r2SCAN+rVV10 gives InSb10Te (space group P3m1, no. 156) a mean imaginary relative permittivity ε″ due to interband transitions in the 800–2500 nm range of 47.3, an average C_abs/V of a small sphere in water (λ = 700–1350 nm) of 2.3 μm² per μm³ and an average C_abs/V of a small sphere in water (λ = 400–700 nm) of 8.3 μm² per μm³.
r2SCAN+rVV10 gives Ti3Ru3AsP2 (11-21) (space group P-62m, no. 189) a surface energy σ of 1.9 J m-2.
r²SCAN predicts that LiBa2GaP2Se (space group I-4m2) has an average volume per atom of 24 Å³/atom.
Meep, on r2SCAN predicts that MgHf2RhPt2Sb3 (space group P3m1, no. 156) (gap: own, wavelength: 365, period: 100, width: 30, height: 150) has a wire-grid polarizer extinction ratio at 365 nm of 45.6 dB and a WGP transmittance at 365 nm of 61 %.
r2SCAN+rVV10 gives ScHfIrPtSb2 (space group P3m1) an average volume per atom of 21 Å³/atom.
a photodiode's simulation (drift-diffusion, with HSE06's gap and AMSET on r2SCAN's bands) predicts that Sr2Ca4SnGeS8 (space group Cm) (wavelength: 580, thickness: 500, diameter: 5, bias: 0, gap: HSE06, bands: semilocal) has a photodiode cut-off frequency of 26.19 GHz, a quantum efficiency under 580 nm illumination of 98 %, a bandwidth × quantum efficiency of 25.54 GHz and a J_sat of 5504.4 A/cm².
r2SCAN with spin-orbit coupling gives Pt2InAs (space group P-6m2, no. 187) a Fermi-surface-averaged spin splitting in r²SCAN of 176 meV.
r²SCAN gives TaW2Si5 (space group P4/mmm, no. 123) an average volume per atom of 14 Å³/atom.